DFT results

- a-InGaZnO$_4$ (low density, 5.53 g/cc), Ga atom (bonded to 3 O and 1 H; to 4 O without the defect; 1.72 Å from the defect) at an O vacancy holding one H (charge +1; as H on metal; the missing O was bonded to 1 In and 2 Ga; nearest metals Ga at 1.8 Å, Ga at 1.8 Å, In at 2.2 Å, Zn at 3.4 Å and In at 3.4 Å): r2SCAN meta-GGA (remark: not checked against measurements; a learned potential made the glass; without the cell's charged background, about 0.2 eV higher per unit of positive charge; with the core hole its sign may differ) initial-state ΔBE(Ga 1s) vs. the Ga mean in the defect-free film 0.40 eV, initial-state ΔBE(Ga 1s) vs. the same atom without the defect 0.77 eV
- OH-terminated disordered RuO$_2$ layer on Ru(0001) at 3.8 OH/nm², modelling native ruthenium oxide, MoCl5 adsorbed on a full inhibitor layer of acetic acid (bound by AcOH + OH* → C2H3O2* + H2O; 3.8 per nm²), lateral cell area: 1.57 nm²: transition-state theory on optB88-vdW//r²SCAN+rVV10 (remark: not checked against measurements; its electronic state is in doubt; one patch of a glass that a learned potential made; with estimated vibrations) Arrhenius E$_{des}$ for intact molecular desorption at 400 °C 1.32 eV, log10(k$_{des}$/s⁻¹) for molecular desorption at 250 °C 6.3, log10(k$_{des}$/s⁻¹) for molecular desorption at 400 °C 9.2, log10(k$_{des}$/s⁻¹) for molecular desorption at 550 °C 10.9
- amorphous 1:3:6 indium-gallium-zinc oxide, Zn atom (bonded to 4 O at 1.88 to 1.99 Å), quenched sample no. 1, free of defects: LAK on r²SCAN geometries (remark: such values missed their lab check; a learned potential made the glass) electric quadrupole interaction constant C_Q(⁶⁷Zn) -17.1 MHz
- alpha-quartz SiO2 [P3221], Al on Si's site next to interstitial F, charge +1, spin 1/2, about C1 symmetry, nucleus: O with 1 Si at 1.66 Å and 1 Al at 1.74 Å, with the most spin: r²SCAN on HSE06 geometries (remark: a lower, rearranged state exists; HSE06, which gave the structure, may spread the hole too far; the sign means little, as η is near 1) quadrupolar coupling constant χ of oxygen-17 -5.04 MHz
- amorphous 5:1:6 indium-gallium-zinc oxide, In atom (bonded to 4 O; 2.70 Å from the defect) at interstitial H (charge -1; as a hydroxyl; nearest metals Zn at 2.3 Å, Zn at 2.4 Å, In at 2.7 Å, In at 2.7 Å and In at 3.1 Å): r2SCAN meta-GGA (remark: such values missed their lab check, which had only other elements; a learned potential made the glass; metals trap two of the electrons, and in HSE06 such forms are almost never as stable as charge +1; includes a lasting rearrangement of the glass; the sign means little, as η is near 1) quadrupole coupling constant C_Q of ¹¹⁵In 282 MHz, asymmetry η$_Q$ of the quadrupole coupling tensor 0.93
- reaction NH3* + F* → NH2* + HF* on Ru(0001) precovered with 5.9 N per nm², simulation cell of 1.02 nm² in the surface plane: RPBE//rev-vdW-DF2 transition-state energy relative to the separately adsorbed reactants 1.25 eV, reverse activation energy relative to the separately adsorbed products 0.51 eV, difference in gas-referenced transition-state energy between the covered and clean surfaces (covered − clean) 0.38 eV
- isolated neutral Be–Pd atom pair, unrestricted formalism, lowest electronic state obtained: scalar-relativistic CCSD(T) (remark: unlike r2SCAN's) 2M_S at R = 0.2 Å 0.00
- amorphous 5:1:3 indium-gallium-zinc oxide, Zn atom (bonded to 5 O; 3.55 Å from the defect) at an O vacancy (charge 0; the missing O was bonded to 2 In, 1 Ga and 1 Zn; nearest metals Ga at 1.7 Å, Zn at 1.7 Å, In at 2.5 Å, In at 3.0 Å and Ga at 3.5 Å): LAK on r²SCAN geometries (remark: such values missed their lab check; a learned potential made the glass) electric quadrupole interaction constant C_Q(⁶⁷Zn) -12.1 MHz
- amorphous Si3N4 with 4.3 NH2 and 4.3 NH per nm², reaction N-H* + Hf(NMe2)4 → N-Hf(NMe2)3* + HNMe2 (Hf(NMe2)4 = tetrakis(dimethylamido)hafnium) at a full inhibitor layer of butylamine (bound by BuNH2 → C4H11N*; 1.7 per nm²), 1.16 nm² cell, gas at 10 Pa: transition-state theory on rev-vdW-DF2//r²SCAN+rVV10 (remark: not checked against measurements; its edge-sharing tetrahedra may be unusually reactive; one patch of a glass that a learned potential made; the reference layer relaxed to a lower form; the slab has a lower form; with estimated vibrations) log10 of net reaction events per site per second at 150 °C, disregarding competing reactions -1.5, log10 of net reaction events per site per second at 250 °C, disregarding competing reactions -2.6, log10 of net reaction events per site per second at 350 °C, disregarding competing reactions -3.3
- w-AlN:Lu with Lu at 8.33% of cation sites, zero pressure, one Al$_{44}$Lu$_4$N$_{48}$ SQS: r2SCAN meta-GGA open-circuit longitudinal sound velocity along the c axis 9.41 km/s
- isolated neutral Ar–Lu atom pair, head-on impact, CM-frame energies, lowest electronic state obtained: scalar-relativistic r²SCAN (remark: not checked against measurements) minimum internuclear distance at a collision energy of 1 eV 2.379 Å, minimum internuclear distance at a collision energy of 3 eV 2.035 Å, minimum internuclear distance at a collision energy of 10 eV 1.699 Å, minimum internuclear distance at a collision energy of 30 eV 1.396 Å, minimum internuclear distance at a collision energy of 100 eV 1.078 Å, minimum internuclear distance at a collision energy of 300 eV 0.827 Å
- Mo((CH3)3CNH2)(NH2) adsorbed on Mo/N-terminated β-Mo2N(001): RPBE//rev-vdW-DF2 (remark: the same calculation in rev-vdW-DF2 missed its lab check) formation energy referenced to solid Mo and gas-phase CH$_4$, NH$_3$ and H$_2$ 3.59 eV
- gaseous AlMe(SH)⁻, singlet, anion of: methyl(sulfanyl)aluminium: ωB97X-D3(BJ) Al–C distance 2.042 Å, Al–S distance 2.335 Å, ∠C–Al–S 93 °
- diffusion of the Sc self-interstitial along the coincidence interface of Al3Sc(111) with N-terminated TiN(111), commensurate 1:4 interface supercell, rotated 0°, TiN strained -3.4%/-3.4%: GGA-PBEsol (remark: the same calculation in r2SCAN missed its lab check; an idealized interface; the defect's lowest form includes an antisite, and might come apart; a path might leave an antisite behind) migration barrier E$_m$, [10$\bar{1}$] direction 2.48 eV, migration barrier E$_m$, [$\bar{1}$2$\bar{1}$] direction 2.48 eV, migration barrier along the easiest direction, referenced to bulk 1.67 eV, migration barrier in the easiest direction minus the bulk's, plus the segregation energy -0.28 eV
- a free-standing (101) film of 6 cation layers cut from tetragonal (P42/nmc) ZrO2, indexed on a 3.6 × 3.6 × 5.2 Å cell, bare, doped with 1 Ti for Zr per 45 Å² cell, dopants in the second cation layer: r²SCAN+rVV10 (remark: this method missed its lab check) segregation energy relative to the slab center (negative = favorable) -0.106 eV per Ti
- aqueous half-reaction [Fe(H2O)6]³⁺ + e⁻ ⇌ [Fe(H2O)6]²⁺: r²SCAN-D4/SMD//B3LYP-D4 with no outer waters and a literature proton hydration energy (remark: the same calculation in ωB97M-V/SMD missed its lab check; the method's mean absolute error on like measurements is 0.26 V) E⁰ vs. standard hydrogen electrode 1.20 V
- amorphous MoO$_3$ slab with a surface OH density of 4.1 per nm², modeling the native oxide on molybdenum, reaction O-H* + MoO2Cl2 → O-MoO2Cl* + HCl at a full inhibitor layer of (dimethylamino)trimethylsilane (bound by SiMe3(NMe2) + H* → SiC3H9* + C2H7N; 2.7 per nm²), surface cell area 1.46 nm², p = 10 Pa: transition-state theory on HSE06-D3(BJ)//r²SCAN+rVV10 (remark: not checked against measurements; a surface atom is drawn up, over an unknown barrier; from a constrained structure, not a true saddle; one patch of a glass that a learned potential made; the products lie above the transition state; with estimated vibrations) log10 of net reaction events per site per second at 250 °C, disregarding competing reactions 0.4, log10 of net reaction events per site per second at 400 °C, disregarding competing reactions 0.0, log10 of net reaction events per site per second at 550 °C, disregarding competing reactions -0.1
- gaseous MoHF, name: fluorohydridomolybdenum: ωB97M-V//ωB97X-D3(BJ) Mo 4d character of the vertically ionized orbital 50 %, Mo 5s character of the vertically ionized orbital 38 %, F 2p character of the vertically ionized orbital 5 %, vacated-MO fraction outside the free atoms' occupied AO shells (vertical ionization) 5 %, r$_{rms}$ (ionized orbital, vertical ionization) 1.5 Å
- gas-phase dissociative ionization e⁻ + SiEt(OMe)3 → Si(OMe)3⁺ + C2H5 + 2 e⁻: r²SCAN-D4//ωB97X-D3(BJ) (remark: not checked against measurements) 0 K thermochemical threshold energy 9.80 eV
- AsCuHfSi [P4/nmm, no. 129], r2SCAN-relaxed structure: LAK areal ballistic conductance for transport normal to the (001) plane 0.130 ×10¹⁵ S/m², areal ballistic conductance for transport normal to the (100) plane 0.311 ×10¹⁵ S/m², areal ballistic conductance for transport normal to the (110) plane 0.272 ×10¹⁵ S/m², areal ballistic conductance for transport normal to the (101) plane 0.296 ×10¹⁵ S/m², areal ballistic conductance for transport normal to the (111) plane 0.266 ×10¹⁵ S/m²
- the gas-phase dissociation HOCl⁺ → OH⁺ + Cl: ωB97M-V//ωB97X-D3(BJ) (remark: not checked against measurements) dissociation energy (T = 0 K) 4.40 eV
- perovskite SrTiO3 with 1 Ba for Sr in 4 formula units, (111) film at -2% biaxial strain, space group Pm: r²SCAN+rVV10 (remark: not checked against measurements; for one orientation of the dopants) average length of the bonds to barium 2.769 Å, shortest Ba bond length 2.719 Å, effective coordination number of Ba 11.9, maximum Ba displacement from the ideal position 0.03 Å, average length of the bonds to strontium 2.737 Å, shortest Sr bond length 2.680 Å
- solid C2H8OSi (SMILES COC[SiH3]), molecular crystal, space group Pna21, 8 formula units per primitive cell: PBE0-D4//rev-vdW-DF2 (remark: the same calculation in rev-vdW-DF2 missed its lab check on differences between like compounds) vibrationless sublimation energy Δ$_{sub}$E at 0 K 44.9 kJ mol⁻¹, approximate solid-to-gas enthalpy change at 298 K (static energy change − 2RT) 40.0 kJ mol⁻¹, ΔE$_{disp}$ (D4 part of the static sublimation energy) 43.9 kJ mol⁻¹
- W on S's site beside a vacancy of S across the layer in free-standing monolayer 2H-WS$_2$: r²SCAN+rVV10 favoured charge state q for E$_F$ in the middle of the gap 0.00 e